Q: What does PBEsol+U+V (each end's U and V by linear response) give for LiV$_{3}$O$_{6}$ [P1]?
A: The PBEsol+U+V mean deinsertion voltage from the starting composition to the Li-free host is 4.27 V.